Crystal	Case	Method	Remark	¹¹⁵In NQCC (C_Q) [MHz]	Electric field gradient asymmetry parameter
reduced-density amorphous InGaZnO4 (ρ = 5.24 g cm⁻³)	In atom (bonded to 6 O at 2.07 to 2.39 Å), quenched structure 6, no defects	r²SCAN	such values missed their lab check, which had only other elements; a learned potential made the glass	220	0.75